crystal  system  method  remark  core-level Ir 4f7/2 binding energy (from the Fermi level, calibrated to one measured line) [eV]  core-level Ir 4f7/2 binding-energy shift (relative to the substrate's own line) [eV]  initial-state part of the Ir 4f7/2 shift (relative to the substrate's own line) [eV]  final-state (screening) part of the Ir 4f7/2 shift (relative to the substrate's own line) [eV]
bare Ir(111) surface  surface Ir atom (bonded to 9 Ir, and to Pt of the adsorbate; level with the adsorbate-free surface's top heavy atom; one of 3 alike) beside the adsorbed product of the step Pt(MeCp)Me3 → Pt(MeCp)Me2* + Me*, 0.98 nm⁻² coverage  r2SCAN ΔSCF on r2SCAN+rVV10 geometries  its lab check passed, but had no case like this; the product may have lower forms  60.35  -0.46  -0.50  0.04